Calculated properties

the gas-phase ligand exchange TiF4 + SnCl4 → TiClF3 + SnCl3F; r²SCAN-D4//ωB97X-D3(BJ) (remark: not checked against measurements); heat of reaction ΔH at 298 K: 54.4 kJ mol⁻¹
the gas-phase insertion RhCl3 + GeH2 → Rh(GeH2Cl)Cl2; PBE0-D3(BJ)//ωB97X-D3(BJ) (remark: the same calculation in ωB97M-V missed its lab check on transition metals' reaction enthalpies; a ground state's spin is unsure); heat of reaction ΔH at 298 K: -340.9 kJ mol⁻¹
protolytic elimination of C2H6 from Al(C2H5)F2 + HF to form AlF3 in the gas phase; ωB97M-V//ωB97X-D3(BJ); heat of reaction ΔH at 298 K: -167.1 kJ mol⁻¹; Gibbs free energy of reaction at 100 °C and 1 bar: -163.0 kJ mol⁻¹; Gibbs free energy of reaction at 200 °C and 1 bar: -162.1 kJ mol⁻¹; Gibbs free energy of reaction at 300 °C and 1 bar: -160.9 kJ mol⁻¹; Gibbs free energy of reaction at 400 °C and 1 bar: -159.7 kJ mol⁻¹
gas-phase formation of RhH2F4 and BH2F from RhHF5 and BH3 via ligand exchange; CCSD(T)//ωB97X-D3(BJ) (remark: not checked against measurements; a large T1 diagnostic; a species has a lower, rearranged form; a species is a high-lying quartet, not what would really form); heat of reaction ΔH at 298 K: -248.4 kJ mol⁻¹
gas-phase silylation Ni(dmap)2 + Si2H6 → Ni(SiH3)(dmap) + SiH3OCH(CH2N(CH3)2)(CH3), dmap: 1-dimethylamino-2-propoxide; PBE0-D3(BJ)//ωB97X-D3(BJ) (remark: not checked against measurements); heat of reaction ΔH at 298 K: 45.1 kJ mol⁻¹
gas-phase ligand exchange W((CH3)3CN)2(N(CH3)2)2 + SiH2Cl2 → W((CH3)3CN)2(N(CH3)2)Cl + SiH2ClN(CH3)2; PBE0-D3(BJ)//ωB97X-D3(BJ) (remark: not checked against measurements); heat of reaction ΔH at 298 K: -47.2 kJ mol⁻¹
the gas-phase reaction Ru(C6H6) + Si(OH)(NH2)3 → RuH(OSi(NH2)3)(C6H6), second reactant: a molecular model of a silanol on nitride; surface modeled: silicon nitride; ωB97M-V//ωB97X-D3(BJ) (ωB97X-V for some structures) (remark: not checked against measurements; the new group bends back onto the metal, which a surface may not allow); heat of reaction ΔH at 298 K: -216.9 kJ mol⁻¹; Gibbs free energy of reaction at 100 °C and 1 bar: -141.0 kJ mol⁻¹; Gibbs free energy of reaction at 200 °C and 1 bar: -119.6 kJ mol⁻¹; Gibbs free energy of reaction at 300 °C and 1 bar: -98.1 kJ mol⁻¹; Gibbs free energy of reaction at 400 °C and 1 bar: -76.5 kJ mol⁻¹
gas-phase formation of SiH2ClI and SiI(CH3)3 from SiH2I2 and SiCl(CH3)3 via ligand exchange; CCSD(T)//ωB97X-D3(BJ) (remark: not checked against measurements); heat of reaction ΔH at 298 K: 1.2 kJ mol⁻¹
the gas-phase abstraction Rh(EtCp)(CO)2 + Cl → Rh(cyclo[C(CHCH3)CHCHCHCH])(CO)2 + HCl; r²SCAN-D4//ωB97X-D3(BJ) (remark: the same calculation in ωB97M-V missed its lab check on transition metals' reaction enthalpies); heat of reaction ΔH at 298 K: -86.4 kJ mol⁻¹
gas-phase addition of BCl3 to Ta((CH3)3CN)(N(CH3)2)3 giving Ta(BCl2NC(CH3)3)(N(CH3)2)3Cl; ωB97M-V//ωB97X-D3(BJ) (remark: not checked against measurements; a species has a lower, rearranged form); heat of reaction ΔH at 298 K: -182.1 kJ mol⁻¹; Gibbs free energy of reaction at 100 °C and 1 bar: -106.0 kJ mol⁻¹; Gibbs free energy of reaction at 200 °C and 1 bar: -86.0 kJ mol⁻¹; Gibbs free energy of reaction at 300 °C and 1 bar: -66.4 kJ mol⁻¹; Gibbs free energy of reaction at 400 °C and 1 bar: -47.0 kJ mol⁻¹
protolytic elimination of CH4 from Ga(CH3)(NH2)2 + NH3 to form Ga(NH2)3 in the gas phase; PW6B95-D3(BJ)//ωB97X-D3(BJ); heat of reaction ΔH at 298 K: -39.7 kJ mol⁻¹
the gas-phase ligand exchange PtH2F4 + AlH3 → PtH3F3 + AlH2F; ωB97M-V//ωB97X-D3(BJ) (remark: not checked against measurements; a species has a lower, rearranged form; strong spin-orbit coupling is left out); heat of reaction ΔH at 298 K: 70.8 kJ mol⁻¹; Gibbs free energy of reaction at 100 °C and 1 bar: 61.1 kJ mol⁻¹; Gibbs free energy of reaction at 200 °C and 1 bar: 58.7 kJ mol⁻¹; Gibbs free energy of reaction at 300 °C and 1 bar: 56.2 kJ mol⁻¹; Gibbs free energy of reaction at 400 °C and 1 bar: 53.7 kJ mol⁻¹
bimolecular oxidative-addition reaction between IrH(PF3)3(g) and CH3OH(g) producing IrH2(CH3O)(PF3)3(g); r²SCAN-D4//ωB97X-D3(BJ) (remark: the same calculation in ωB97M-V missed its lab check on transition metals' reaction enthalpies; a species has a lower, rearranged form; strong spin-orbit coupling is left out; a species is a high-lying triplet, not what would really form); heat of reaction ΔH at 298 K: 209.0 kJ mol⁻¹
gas-phase protolysis Ni(CH2CHCH2)Cp + (CH3)2NNH2 → Ni(CH3N(CH3)NH)Cp + CH3CHCH2; r²SCAN-D4//ωB97X-D3(BJ) (remark: the same calculation in ωB97M-V missed its lab check on transition metals' reaction enthalpies); heat of reaction ΔH at 298 K: 24.7 kJ mol⁻¹
gas-phase Cu(Me-amd) + Cl -> Cu(CH3NC(CH3)NCH2) + HCl, Me-amd: N,N'-dimethylacetamidinate; CCSD(T)//ωB97X-D3(BJ) (remark: the same calculation in ωB97M-V missed its lab check on transition metals' reaction enthalpies); heat of reaction ΔH at 298 K: -95.0 kJ mol⁻¹
gas-phase oxidative addition RhCp + SiHCl3 → RhH(SiCl3)Cp; CCSD(T)//ωB97X-D3(BJ) (remark: the same calculation in ωB97M-V missed its lab check on transition metals' reaction enthalpies; an atom bridges the metal and another atom in the product); heat of reaction ΔH at 298 K: -236.8 kJ mol⁻¹
insertion SiBr4(g) + GeH2(g) → GeH2BrSiBr3(g); CCSD(T)//ωB97X-D3(BJ); heat of reaction ΔH at 298 K: -177.2 kJ mol⁻¹
gas-phase formation of Nb(CH3)3F2 and Al(CH3)2F from Nb(CH3)2F3 and Al(CH3)3 via ligand exchange; CCSD(T)//ωB97X-D3(BJ) (remark: not checked against measurements); heat of reaction ΔH at 298 K: -30.5 kJ mol⁻¹
the gas-phase ligand exchange Sc(MeCp)3 + AlCl3 → Sc(MeCp)2Cl + Al(MeCp)Cl2; r²SCAN-D4//ωB97X-D3(BJ) (remark: not checked against measurements); heat of reaction ΔH at 298 K: -57.9 kJ mol⁻¹
abstraction reaction Al(CH3)2Cl + F → Al(CH2)(CH3)Cl + HF in the gas phase; CCSD(T)//ωB97X-D3(BJ); heat of reaction ΔH at 298 K: -155.2 kJ mol⁻¹
gas-phase formation of Sc(C2H5)Br2 and Al(C2H5)2Br from ScBr3 and Al(C2H5)3 via ligand exchange; ωB97M-V//ωB97X-D3(BJ) (remark: not checked against measurements); heat of reaction ΔH at 298 K: 16.0 kJ mol⁻¹; Gibbs free energy of reaction at 100 °C and 1 bar: 9.6 kJ mol⁻¹; Gibbs free energy of reaction at 200 °C and 1 bar: 7.6 kJ mol⁻¹; Gibbs free energy of reaction at 300 °C and 1 bar: 5.6 kJ mol⁻¹; Gibbs free energy of reaction at 400 °C and 1 bar: 3.5 kJ mol⁻¹
gas-phase reaction Hf(CH3O)(MeCp)2(CH3) + Si(NH2)4 → Hf(CH3O)(MeCp)(CH3)(NH2) + Si(NH2)3(cyclo[C(CH3)CHCHCHCH]), second reactant: a molecular model of an amino group; surface modeled: silicon nitride; PW6B95-D3(BJ)//ωB97X-D3(BJ) (remark: not checked against measurements); heat of reaction ΔH at 298 K: 149.4 kJ mol⁻¹
protolytic elimination of CH4 from AlH(CH3)Cl + HCl to form AlHCl2 in the gas phase; PBE0-D3(BJ)//ωB97X-D3(BJ); heat of reaction ΔH at 298 K: -151.3 kJ mol⁻¹
gas-phase formation of RuOClF3 and BCl2F from RuOF4 and BCl3 via ligand exchange; PBE0-D3(BJ)//ωB97X-D3(BJ) (remark: not checked against measurements); heat of reaction ΔH at 298 K: -99.1 kJ mol⁻¹